Simulation summary

wurtzite-type GaN with zinc substituted on 25% and niobium on 12.5% of the cation sites, stress-free, one quasi-random Ga30Zn12Nb6N48 cell by DFT-LDA (remark: not checked against measurements) -> static permittivity perpendicular to c (at fixed strain) 11.99, static permittivity along c (at fixed strain) 14.50
wurtzite GaN with Zn on 16.7% of the cation sites and Hf on 16.7% of the cation sites, (0001) film at +2% biaxial strain, one quasi-random Ga32Zn8Hf8N48 cell by DFT (PBEsol) (remark: not checked against measurements) -> static permittivity perpendicular to c (at fixed strain) 12.00, static permittivity along c (at fixed strain) 16.33
B4 Al0.83Sc0.17N with 4.17% cation deficiency and 4.17% nitrogen deficiency in the form of charge-compensating vacancies, stress-free, one quasi-random Al38Sc8N46 cell by DFT (PBEsol) -> static permittivity perpendicular to c (at fixed strain) 9.41, static permittivity along c (at fixed strain) 13.62
wz-AlN with a cation-site Dy concentration of 16.7%, stress-free, one quasi-random Al40Dy8N48 cell by r2SCAN+rVV10 -> static permittivity perpendicular to c (at fixed strain) 9.11, static permittivity along c (at fixed strain) 11.20
wz-GaN with a cation-site Yb concentration of 4.17%, stress-free, one quasi-random Ga46Yb2N48 cell by r2SCAN+rVV10 (remark: not checked against measurements) -> static permittivity perpendicular to c (at fixed strain) 9.72, static permittivity along c (at fixed strain) 10.81
wurtzite GaN with Sc on 25% of the cation sites, (0001) film at -3% biaxial strain, one quasi-random Ga36Sc12N48 cell by DFT-LDA (remark: not checked against measurements) -> static permittivity perpendicular to c (at fixed strain) 10.22, static permittivity along c (at fixed strain) 11.60
wz-AlN with a cation-site Y concentration of 16.7%, (0001) film at -3% biaxial strain, one quasi-random Al40Y8N48 cell by DFT-LDA (remark: not checked against measurements) -> static permittivity perpendicular to c (at fixed strain) 9.36, static permittivity along c (at fixed strain) 10.95
wurtzite-type AlN with zinc substituted on 4.17% and germanium on 4.17% of the cation sites, stress-free, one quasi-random Al44Zn2Ge2N48 cell by DFT (PBEsol) -> static permittivity perpendicular to c (at fixed strain) 8.46, static permittivity along c (at fixed strain) 9.97